{"compound": "bare Ta(110) surface", "system": "surface Ta atom (bonded to 10 Ta, and to 2 Cl of the adsorbate; level with the adsorbate-free surface's top heavy atom) beside reacted WCl5 (split into ClW (on Ta) and 4 × Cl (on Ta)), coverage 0.81 per nm²", "method": "PBEsol ΔSCF on r2SCAN+rVV10 geometries", "remark": "its lab check passed, but had no case like this; other products may be lower", "Ta 4f7/2 BE (vs. EF, one-point calibration to experiment) [eV]": 22.17, "ΔEB(Ta 4f7/2) relative to the substrate line [eV]": 0.61}
{"compound": "Si2Cl6 adsorbate on delta-Ni2Si(100) indexed with b < a < c, Ni termination, precovered with Si at 13.4 nm⁻²", "system": "1.05 nm² cell", "method": "optB88-vdW//rev-vdW-DF2", "remark": "the same calculation in rev-vdW-DF2 missed its lab check on clean surfaces; it binds differently on the clean surface", "weakening of adsorption relative to the clean surface (positive if weaker) [eV]": 0.42}
{"compound": "polar orthorhombic HfO2", "space_group": "Pca2_1", "system": "fluorine incorporated on the oxygen sublattice next to fluorine incorporated on the oxygen sublattice (FO–FO), charge -1, spin 1/2, on the O site with 3 Hf at a mean 2.10 Å and the O site with 4 Hf at a mean 2.18 Å, about C1 symmetry, nucleus: Hf with 5 O at 2.10 to 2.21 Å and 2 F at 2.12 to 2.20 Å, 3.44 Å from the atom with the most spin", "method": "r2SCAN on HSE06 geometries", "remark": "hardly checked against measurements for such a metal; this charge is never the stable one; the electron may be partly the host's own; the orbital term is left out, and may be large; the isotropic part lacks core polarization", "isotropic hyperfine coupling constant of ¹⁷⁷Hf [MHz]": 45.0, "dipolar ¹⁷⁷Hf hyperfine coupling constant T (A∥ = a_iso + 2T) [MHz]": -3.84}
{"compound": "the reaction BBr3* → BBr2* + Br* on Mo(111)", "method": "r2SCAN+rVV10//rev-vdW-DF2", "remark": "not checked against measurements", "surface reaction energy ΔE, each adsorbate in its own cell [eV]": -0.82}
{"compound": "W–O bond cleavage in WO2(OH)-OWO2OH (a cluster model of WO3) by OH⁻ in aqueous solution", "system": "2 further explicit waters, etchant at 1 mol/L, hydrolysis", "method": "LC-ωPBE-D3(BJ)/SMD//B3LYP-D4", "remark": "this method missed its lab check; rough, as its top isn't a saddle; the metal has fewer neighbors than in many solids, so may react far more easily than its film; the metal may hold too few waters; ωB97M-V's barriers on metals are below measured ones; forms with a further bridge, which can be much lower, were left out", "activation free energy at 25 °C (largest rise from the reactants or any earlier minimum) [kJ mol⁻¹]": 26.4, "log10 of the Eyring rate constant per bond (s⁻¹) at 25 °C and 1 M etchant": 8.2}
{"compound": "Pd in place of one Zr atom 4.3 Å below the Si-terminated ZrSi2(021) surface", "system": "axes c < a < b", "method": "RPBE on rescaled rev-vdW-DF2 geometries", "remark": "the same calculation in rev-vdW-DF2 missed its lab check on pure metals", "energy to replace one zirconium atom with palladium using the elemental solids as reservoirs [eV]": 2.92, "seg. energy (ref. like site at depth 4.6 Å, negative favors this site) [eV]": 0.15}
{"compound": "first intermediate in the aqueous cleavage of the Ga-O bond of Ga(OH)2(H2O)-OSi(OH)3 (a cluster model of a silicate of Ga) by H2O2 (keeping its O-O bond)", "system": "3 further explicit waters, etchant at 1 mol/L, a path on which the metal first binds the new group; at this point: with the bond whole and a new group other than water on the metal", "method": "ωB97M-V/SMD//B3LYP-D4", "Wiberg bond order (WBO) of the gallium–oxygen bond to the leaving group": 0.59, "IAO charge on the central Ga atom [e]": 1.33, "IAO charge q(O) of the leaving atom [e]": -1.02}
{"compound": "amorphous Ga-Zn oxide (Ga:Zn = 5:1)", "system": "O atom (bonded to 3 Ga; 2.66 Å from the defect) at an O vacancy with one H 2.4 Å away (charge -1; as H on metal; the missing O was bonded to 3 Ga; the metals nearest to the vacant site are Ga at 1.5 Å, Ga at 1.7 Å, Ga at 2.1 Å, Ga at 3.1 Å and Zn at 3.4 Å)", "method": "r²SCAN", "remark": "not checked against measurements; a learned potential made the glass; metals trap two of the electrons; without the cell's charged background, about 0.2 eV higher per unit of positive charge; with the core hole its sign may differ", "initial-state contribution to the O 1s binding energy shift from the average over O atoms in the defect-free film [eV]": 0.39, "O 1s binding energy shift in the initial-state approximation, relative to the same atom without the defect [eV]": 0.17}
{"compound": "the gas-phase ligand exchange TiHF3 + BH3 → TiH2F2 + BH2F", "method": "PBE0-D3(BJ)//ωB97X-D3(BJ)", "remark": "not checked against measurements", "ΔH of reaction at 298 K [kJ mol⁻¹]": 68.0}
{"compound": "Ta2AlC", "space_group": "P63/mmc", "system": "K on Al's site", "method": "r²SCAN", "K site moment, m(K) [μ_B]": 0, "defect relaxation volume [Å³]": 12.2, "minimum K-Ta distance [Å]": 2.94, "minimum K-Al distance [Å]": 3.12}
{"compound": "substrate-free HfO2 film 6 cation layers thick, cut parallel to the (-111) plane of the monoclinic P21/c crystal", "system": "bare, doped with 2 Nd for Hf and 1 O vacancy per 44 Å² cell, dopants in the second cation layer", "method": "r2SCAN on r2SCAN+rVV10 geometries", "remark": "the same calculation in r2SCAN+rVV10 missed its lab check; includes a move of the O vacancy to the surface", "segregation energy from the film center, negative if favorable [eV per Nd]": -0.419}
{"compound": "Ge", "space_group": "Fd-3m", "system": "ordered alloy with Si on 1 of 16 Ge sites, neutral Ge15Si cell of symmetry R3m, in tension along [111], other stresses relaxed", "method": "PBEsol", "true stress σ at a tensile strain of 1% [GPa]": 1.36, "true stress σ at a tensile strain of 2.5% [GPa]": 3.31, "true stress σ at a tensile strain of 5% [GPa]": 6.18, "true stress σ at a tensile strain of 7.5% [GPa]": 8.73, "true stress σ at a tensile strain of 10% [GPa]": 11.0, "true stress σ at a tensile strain of 12.5% [GPa]": 12.7}
{"compound": "a shorted capacitor of polar (Pca21) Hf0.5Zr0.5O2 (001) between Si-ended CoSi2(001) electrodes", "system": "8 cation planes thick, ordered alloy, fluorite-type CoSi2 strained to fit the film, abrupt single-domain model, polarization counted from cubic fluorite, with 1/2 F added for each outermost cation at its top interface, polarized toward the top interface, at the interface that the polarization points toward", "method": "r2SCAN+rVV10", "remark": "not checked against measurements; the electrode is strained by up to 5.1%", "d(outermost film cations–first electrode plane) [Å]": 2.63, "interface-plane rumpling on the electrode side [Å]": 0.29, "Bader charge summed over the near half of the electrode, per interface area [e/nm²]": 3.07, "average net Bader charge of the outermost F in the film [e]": -0.81, "average net Bader charge of the outermost O in the film [e]": -1.48, "maximum height of the film's F atoms above its outermost cation plane [Å]": -0.08}
{"compound": "hydroxylated monoclinic ZrO2(-111), with 4.5 bridging OH per nm²", "system": "Cl atom (in Cl4Ta; bonded to Ta) of the adsorbed product of the step O-H* + TaCl5 → O-TaCl4* + HCl, coverage 0.75 per nm²", "method": "PBEsol ΔSCF on r2SCAN+rVV10 geometries", "remark": "not checked against measurements; the product may have lower forms", "EB(Cl 2p3/2) minus mean EB of the 5 Cl bonded to Ta in gaseous TaCl5 [eV]": -2.81}
{"compound": "amorphous In-Ga-Zn oxide (In:Ga:Zn = 4:1:1)", "system": "H atom (neighbours Ga at 1.79 Å (which has 4 O), In at 1.84 Å (5 O); nearest O at 2.47 and 2.49 Å) at an O vacancy with one H 4.2 Å away (charge 0; as H on metal; the missing O was bonded to 1 In and 2 Ga; the metals nearest to the vacant site are In at 1.9 Å, Zn at 2.0 Å, In at 2.4 Å, In at 2.5 Å and Ga at 3.4 Å)", "method": "LAK on r2SCAN geometries", "remark": "a learned potential made the glass; the structure isn't a minimum in HSE06; this form is never the stable one in HSE06", "s contribution to the local spin moment in the PAW sphere [electrons]": 0.002}
{"compound": "amorphous Ga-Zn oxide (Ga:Zn = 2:1)", "system": "Ga atom (bonded to 4 O; 3.13 Å from the defect) at interstitial H (charge +1; as a hydroxyl; nearest metals Zn at 2.3 Å, Ga at 2.4 Å, Ga at 2.9 Å, Zn at 3.0 Å and Ga at 3.1 Å)", "method": "LAK on r2SCAN geometries", "remark": "such values missed their lab check; a learned potential made the glass; includes a lasting rearrangement of the glass", "quadrupole interaction constant C_Q of the ⁷¹Ga nucleus [MHz]": 21.5}
{"compound": "regular Si-Si bond with added F near the interface of SiO2 on Si0.75Ge0.25(001) strained to Si", "system": "1.5 Å into the Si0.75Ge0.25 from interface 1", "method": "HISS", "remark": "one site in one model; the passivant doesn't stay bonded at the defect; the defect moves or rebonds away from this site; its depth differs with its charge; the same calculation in HSE06 missed its lab check", "Fermi level position above the Si0.75Ge0.25 VBM where the stable charge state changes between +1 and 0 [eV]": 0.15, "Fermi level position above the Si0.75Ge0.25 VBM where the stable charge state changes between 0 and -1 [eV]": 0.99}
{"compound": "MgZn3Se4", "space_group": "P-43m", "system": "tungsten incorporated on the zinc sublattice (WZn), an ordered alloy", "method": "HSE06", "FWHM at 300 K of the luminescence from electron capture by a centre of charge +2 [eV]": 0.35}
{"compound": "non-crystalline In-Ga oxide of metal composition In:Ga = 1:5", "system": "O atom (bonded to 2 In and 2 Ga; 3.85 Å from the defect) at an O vacancy holding two H (charge 0; as two H on metals; the missing O was bonded to 1 In and 2 Ga; nearest metals Ga at 2.0 Å, In at 2.0 Å, Ga at 2.4 Å, Ga at 3.0 Å and Ga at 3.2 Å)", "method": "r²SCAN", "remark": "not checked against measurements; a learned potential made the glass; with the core hole its sign may differ", "initial-state contribution to the O 1s binding energy shift from the average over O atoms in the defect-free film [eV]": 0.62, "O 1s binding energy shift in the initial-state approximation, relative to the same atom without the defect [eV]": -0.02}
{"compound": "complexation reaction [Ag(H2O)5]⁺ + Br⁻ → [AgBr(H2O)2] + 3 H2O in water", "method": "r2SCAN-D4/SMD//B3LYP-D4 with no outer waters", "remark": "the same calculation in ωB97M-V/SMD missed its lab check; the method's mean absolute error on like measurements is 10.1 log units; a structure keeps a stray imaginary mode", "lg K for complex formation at 25 °C": 13.6}
{"compound": "4H-SiC", "system": "platinum incorporated on the silicon sublattice (PtSi), 4H polytype, charge -1, spin 3/2, on the hexagonal site of Si, about C3v symmetry, nucleus: Si with 4 C at 1.87 to 1.89 Å, 6.19 Å from the atom with the most spin, mean of 3 alike", "method": "r2SCAN on HSE06 geometries", "remark": "the isotropic part lacks core polarization", "²⁹Si isotropic hyperfine coupling constant [MHz]": -2.63, "²⁹Si anisotropic HFCC A_aniso (A∥ = A_iso + 2A_aniso) [MHz]": -0.20}
{"compound": "gaseous Mo(CO)(PMe3)", "system": "name: carbonyl(trimethylphosphine)molybdenum", "method": "G0W0@ωB97X-D3(BJ)//ωB97X-D3(BJ)", "remark": "not checked against measurements", "EB of occupied level 1 (numbered from the HOMO, degenerate levels grouped) [eV]": 5.9, "EB of occupied level 2 (numbered from the HOMO, degenerate levels grouped) [eV]": 6.3, "EB of occupied level 3 (numbered from the HOMO, degenerate levels grouped) [eV]": 6.3, "EB of occupied level 4 (numbered from the HOMO, degenerate levels grouped) [eV]": 6.6, "EB of occupied level 5 (numbered from the HOMO, degenerate levels grouped) [eV]": 6.7, "EB of occupied level 6 (numbered from the HOMO, degenerate levels grouped) [eV]": 6.9}
{"compound": "OH/NH-terminated β-Si3N4(0001) (6.0 OH nm⁻², 6.0 NH nm⁻²)", "system": "band of the umbrella of CH3 bonded to Si (3 modes per cell) at the reacting site after the step O-H* + SiMe3(NMe2) → O-SiMe3* + HNMe2, 1.5 nm² cell", "method": "r2SCAN+rVV10", "remark": "not checked against measurements; the product may have lower forms", "infrared intensity I⊥ (per cell, field perpendicular to the surface plane) [km/mol]": 15}
{"compound": "2H-WS2", "space_group": "P6_3/mmc", "system": "carbon incorporated on the sulfur sublattice (CS), 2H polytype, at the measured lattice, charge -1, C3v symmetry, local vibrational mode: the highest of 2, 2-fold degenerate", "method": "r²SCAN", "¹²C→¹³C isotope shift of the harmonic frequency for the defect's C atom [cm⁻¹]": -23.9}
{"compound": "a-InGaZnO4 terminated by OH at an areal density of 6.9 nm⁻²", "system": "band of the rock of CH2 bonded to C and N (mixed with the rock of CH3 bonded to C; the lower in wavenumber of 2 such; 2 modes per cell) at the reacting site before the step O-H* + O-SiH2(NEt2)* → (O)2SiH2* + HNEt2 (earlier: SiH2(NEt2)2 binds at O-H and loses NEt2 as HNEt2), 1.2 nm² cell", "method": "r2SCAN+rVV10", "remark": "such values missed their lab check in r2SCAN+rVV10; one small patch, and a learned potential made the glass", "harmonic vibrational frequency of the band's lowest mode [cm⁻¹]": 791, "ω_harm (highest mode of the band) [cm⁻¹]": 808}
{"compound": "Al vacancy near the interface of Al0.25Ga0.75N strained in-plane to the GaN(0001) lattice", "system": "1.6 Å into the Al0.25Ga0.75N from interface 1, the Ga face, (0001), of GaN against Al0.25Ga0.75N, at a site bonded to 4 N", "method": "r²SCAN", "remark": "one site in one model; a broken-symmetry spin state; the same calculation in HSE06 missed its lab check", "effective correlation energy U_eff at charge state 0 [eV]": 0.93}
{"compound": "2H-WSe2", "system": "nitrogen incorporated on the selenium sublattice (NSe), 2H polytype, at the measured lattice, charge 0, C3v symmetry, local vibrational mode: the highest of 3", "method": "HSE06", "harmonic frequency [cm⁻¹]": 600}
{"compound": "reaction TaBr5(g) + 4/3 (CH3)2NNH2(g) → TaN(s) + CH3NCH2(g) + 2/3 HCN(g) + 5 HBr(g)", "method": "RPBE//rev-vdW-DF2", "remark": "this method missed its lab check, putting depositions too far uphill", "reaction energy (electronic) [eV]": 2.79, "reaction free energy at 200 °C with each gas at 1 bar [eV]": -0.78, "reaction free energy at 300 °C with each gas at 1 bar [eV]": -1.38, "reaction free energy at 400 °C with each gas at 1 bar [eV]": -1.97}
{"compound": "the gas-phase ligand exchange TiI4 + In(CH3)3 → Ti(CH3)I3 + In(CH3)2I", "method": "PBE0-D3(BJ)//ωB97X-D3(BJ)", "remark": "not checked against measurements", "ΔH of reaction at 298 K [kJ mol⁻¹]": -29.1}
{"compound": "Rh(acac)3 adsorbed on Rh(211) precovered with 10.1 H per nm²", "system": "1.78 nm² cell, acac: acetylacetonate", "method": "optB88-vdW//rev-vdW-DF2", "remark": "the same calculation in rev-vdW-DF2 missed its lab check on clean surfaces", "energy of adsorption (negative = exothermic) [eV]": -2.18, "weakening of adsorption relative to the clean surface (positive if weaker) [eV]": 0.80}
{"compound": "interstitial P in the Ru(10-11) subsurface", "system": "1.5 P atoms/nm², most stable site 2.15 to 4.3 Å deep", "method": "rev-vdW-DF2", "remark": "this method missed its lab check on pure metals; metastable, as a structure with a displaced host atom lies over 1 eV lower", "energy change on absorbing one phosphorus atom from PH3 gas, leaving 3/2 H2 in the gas phase (negative if energy is released) [eV]": 2.80, "energy relative to adsorbed P [eV]": 5.80}
{"compound": "HfC", "space_group": "Fm-3m", "system": "osmium diffusion via vacancies, on C's site, paired with a vacancy of C", "method": "PBEsol on r2SCAN geometries", "remark": "the same calculation in r2SCAN missed its lab check", "Q at fixed vacancy concentration [eV]": 1.95}